{"compound": "Hf₆SnSi", "space_group": "Pm3̄, no. 200", "system": "lattice fixed to that of Hf₆WSi", "method": "PET-OMAD-S (machine-learned potential)", "aggregate compressional wave velocity V_P [km s⁻¹]": 3.873, "aggregate shear-wave velocity V_S [km s⁻¹]": 1.993, "Debye temperature from elastic wave velocities [K]": 247.1}
{"compound": "1T-platinum(IV) selenide", "system": "(0001) plane strained biaxially by +0.75%", "method": "rev-vdW-DF2", "average DOS within approximately ±0.2 eV of the Fermi level [states/eV per atom]": 0.282, "average electron speed at the Fermi level [10⁵ m/s]": 4.475, "E_strain [meV atom⁻¹]": 1.261, "mean in-plane stress (negative in compression) [GPa]": 1.297}
{"compound": "Nb2TiMo", "space_group": "P4/mmm", "system": "+1% uniaxial strain along [001]", "method": "LDA", "cell volume per atom [Å³ per atom]": 16.2}
{"compound": "Mg₇ZnO₈", "space_group": "R3̄m, no. 166", "method": "r2SCAN", "enthalpy of formation [eV atom⁻¹]": -2.86}
{"compound": "TiCr₂VC₂", "space_group": "P6₃/mmc, no. 194", "method": "r2SCAN", "remark": "doubtful: it includes the strain energy of another functional's geometry", "enthalpy of formation [eV atom⁻¹]": -0.22}
{"compound": "Sr₆Pt₂Au", "space_group": "P3̄1m, no. 162", "system": "(0001) plane strained biaxially by +1.2%", "method": "optB88-vdW", "calculated band gap [eV]": 0.00}
{"compound": "Ti4SnSiC2", "space_group": "P-6m2", "system": "+1% uniaxial strain along [11-20]", "method": "r2SCAN", "a-axis length [Å]": 3.114, "lattice parameter c [Å]": 13.21, "D_calc [g/cc]": 5.392, "mean distance to the closest neighbouring atom [Å]": 2.294, "smallest first-neighbour distance of tin [Å]": 2.948, "distance from Sn to its farthest first-shell neighbor [Å]": 3.142}
{"compound": "FeCSi", "space_group": "C2/m, no. 12", "system": "lattice fixed to that of FeBSi", "method": "PBEsol", "net magnetization [μ_B/atom]": 0.13}